| formula | system | method | remark | relative energy of the parent bulk polymorph, referenced to bulk monoclinic P21/c [meV per cation] |
|---|---|---|---|---|
| freestanding (101)-oriented nonpolar Pbcn ZrO₂ thin film with a thickness of 8 cation layers | indexed with a = 5.0 Å, b = 5.6 Å, c = 5.2 Å, coverage of 3 H₂O per 41 Å² on each surface | r²SCAN+rVV10 | not checked against measurements | 142.5 |